Computed values

[rev-vdW-DF2] Al(CH3)3* → Al(CH3)2* + CH3* on Ru(0001) precovered with 9.8 O atoms/nm², 1.02 nm² surface supercell (remark: this method missed its lab check on clean surfaces' barriers; an adsorbed state may be short-lived; no saddle, as the path falls straight to the products; the top lies below the separated reactants or products): barrier along the proposed path, relative to the adsorbed reactant = -0.04 eV
[r2SCAN+rVV10//rev-vdW-DF2] reaction Co(tmeda)Cl2* → Co(tmeda)Cl* + Cl* on Si-terminated CoSi2(111) precovered with 8.1 H per nm², 1.49 nm² cell, tmeda: tetramethylethylenediamine (remark: the same calculation in rev-vdW-DF2 missed its lab check on clean surfaces' barriers; an adsorbed state may be short-lived; it may split as it lands; the layer has a lower arrangement that the search missed; the barrier may be far too high, as the path may not begin at the reactant's lowest pose; the barrier may be far too high, as the top wasn't joined to the reactant; no saddle, as the path falls straight to the products): barrier along the proposed path, relative to the adsorbed reactant = 0.40 eV
[optB88-vdW//rev-vdW-DF2] the reaction CHC(O)CHC(CH)O* → CHC(O)CC(CH)O* + H* on Ir(100) (remark: the same calculation in rev-vdW-DF2 missed its lab check; the barrier may be far too high, as the top wasn't joined to the reactant; no saddle, as the path falls straight to the products): barrier along the proposed path, relative to the adsorbed reactant = 0.55 eV
[r2SCAN+rVV10//rev-vdW-DF2] the reaction Al(CH3CH(CH2)CH3)3I* → Al(CH3CH(CH2)CH3)3* + I* on Al/Cu-terminated θ-CuAl2(101) (remark: the same calculation in rev-vdW-DF2 missed its lab check; no saddle was found on the path): barrier along the proposed path, relative to the adsorbed reactant = 0.16 eV
[RPBE//rev-vdW-DF2] Nb(CH3)3Cl2* → Nb(CH3)3Cl* + Cl* step on Si-terminated NbSi2(10-12) at a CH3 precoverage of 6.5 nm⁻², 1.53 nm² surface supercell (remark: the surface itself rearranges; the barrier may be far too high, as the path may not begin at the reactant's lowest pose; the layer rearranges into a higher form than its reference, and a lower one may exist; may include a further rebuilding of the surface; no saddle was found on the path; the reactant is unbound in this method, so this means little): barrier along the proposed path, relative to the adsorbed reactant = 3.93 eV
[rev-vdW-DF2] Al(CH3)F* → AlF* + CH3* on Rh(100) (remark: this method missed its lab check; no saddle was found on the path): barrier along the proposed path, relative to the adsorbed reactant = 0.00 eV
[r2SCAN+rVV10//rev-vdW-DF2] MoF5* → MoF4* + F* on Mo-precovered, Si-terminated tetragonal MoSi2(112) (19.4 Mo/nm²), 1.24 nm² surface supercell (remark: the same calculation in rev-vdW-DF2 missed its lab check on clean surfaces' barriers; the surface itself rearranges; an adsorbed state may be short-lived; it may split as it lands; the barrier may be far too high, as the top wasn't joined to the reactant; no saddle, as the path falls straight to the products; further bonds break past the saddle): barrier along the proposed path, relative to the adsorbed reactant = 0.43 eV
[r2SCAN+rVV10//rev-vdW-DF2] reaction PtF6* → PtF5* + F* on Si-terminated PtSi(011) (axes b < a < c) precovered with 3.8 CH3 per nm², 1.58 nm² surface supercell (remark: the same calculation in rev-vdW-DF2 missed its lab check on clean surfaces' barriers; an adsorbed state may be short-lived; it may split as it lands; no saddle, as the path falls straight to the products; further bonds break past the saddle; the top lies below the separated reactants or products): barrier along the proposed path, relative to the adsorbed reactant = -0.14 eV